Be<sub>3</sub>CdSe<sub>2</sub>Te<sub>2</sub> (space group No. 5) was studied in SevenNet-0 (machine-learned potential), where its shear sound speed (polycrystalline) equals 2.000 km s⁻¹ and its Θ<sub>D</sub> (elastic) equals 236.0 K.
Within PBEsol, Ta<sub>4</sub>NbW (space group No. 12) (+1.6% (010) biaxial strain, out-of-plane dimension fixed) is found to have a lowest optical phonon frequency at Γ (imaginary shown as negative) of 103.5 cm^-1.
Within PBEsol, V10InGa (space group C2/m) (+1% biaxial strain in the (100) plane) is found to have a lowest optical phonon frequency at Γ (imaginary shown as negative) of 68.43 cm^-1.
Within PBEsol, RuPb<sub>2</sub> (space group No. 140) (1.5 GPa) is found to have an atomic volume of 21.0 Å3/atom.
ordered Al<sub>0.5</sub>Ga<sub>0.5</sub>As<sub>0.25</sub>Sb<sub>0.75</sub> (space group No. 25) was studied in HSE06, where its mean nearest-neighbour (NN) distance of aluminum for a coordination number of 4 equals 2.617 Å.
Within r²SCAN, In<sub>2</sub>GeBr<sub>2</sub>I<sub>2</sub> (space group No. 12) (at the lattice parameters of In<sub>2</sub>SnBr<sub>2</sub>I<sub>2</sub>) is found to have a lowest optical phonon frequency at Γ (imaginary shown as negative) of -112.6 cm^-1, a relative permittivity ε<sub>r</sub> (electronic contribution, averaged over directions) of 6.391 and a direction-averaged n(0) of 2.528.
Within AM05, SrAs<sub>2</sub>Se<sub>3</sub>S (space group No. 1) (remark: doubtful: it includes the strain energy of another functional's geometry) is found to have a formation energy of -0.61 eV per atom.
Within PET-MAD-S 1.6 (machine-learned potential), CdTl<sub>2</sub>Cl<sub>2</sub> (space group No. 139) (remark: without LO-TO splitting) is found to have a highest Γ-point phonon frequency of 141 cm^-1.